DFT results

| compound | space group | method | formation enthalpy [eV/atom] |
|---|---|---|---|
| Pb3ZrSn2O9 | Cm | DFT-PBEsol | -1.82 |